First-principles data

At the LDA level, RbNiO6I (P312) (at 1.5 GPa) shows a mean atomic volume of 14.6 Å³ per atom.

According to PET-MAD-S 1.6 (machine-learned potential), RhNaCs2F6 (Fm-3m, No. 225) has a mean atomic volume of 16.6 Å³ per atom.

According to MACE-MPA-0 (machine-learned potential), Na2ZnSnSe4 (I-42m) has a mean atomic volume of 25.3 Å³ per atom.

At the rev-vdW-DF2 level, SnTaHfTe6 (P3m1, No. 156) (+2% uniaxial strain along [11-20]) shows a mean atomic volume of 29.9 Å³ per atom.

According to mBEEF, In2STe2 (Imm2) has a mean atomic volume of 35.5 Å³ per atom.

At the PBEsol level, Ti5C4O (R-3m) shows a mean atomic volume of 9.9 Å³ per atom.

According to HSE12+SOC, Ti2CoSi2 (P4/mbm) has a mean atomic volume of 13.3 Å³ per atom.

At the PET-OMat-S (machine-learned potential) level, Re2WV2 (R-3m, No. 166) shows a mean atomic volume of 14.5 Å³ per atom.